DFT results

## adsorbate-free α-Al2O3(0001), ordered monolayer of the thiol C12H10S (R-SH → RS* + H*, R = biphenyl-4-yl, H* on a surface anion), molecular coverage 3.41 nm⁻², 2 per periodic cell
r2SCAN+rVV10 on rev-vdW-DF2 geometries results
remark: this kind of calculation missed its lab check; such changes were mostly too negative
WF shift vs. uncoated substrate (flat-band vacuum-level step): 0.68 eV